{"formula": "LaAuZn₂Ge", "sg": "I4mm", "case": "(100) surface plane, 4.2 Å thick film", "xc": "HSE06", "remark": "doubtful: it includes the strain energy of another functional's geometry", "surface formation energy [J/m²]": 1.17}